Calculated properties

Compound; System; Functional; Remark; Si 2p BE shift referenced to the same crystallographic site in the pristine host [eV]; Si 2p XPS chemical shift vs. the mean of all silicon sites in the defect-free crystal [eV]
4H-SiC; O–F defect pair (O_i–F_i), 4H polytype, charge -1, on the C site with 4 Si at 1.88 to 1.90 Å, atom: Si with 1 O at 1.63 Å, 1 F at 1.86 Å and 3 C at 1.89 to 1.91 Å, 1.6 Å from the defect; HSE06 ΔSCF on r2SCAN geometries; "such values missed their lab check; the frozen core may make Si's shifts 10 to 20% too large"; -0.04; -0.02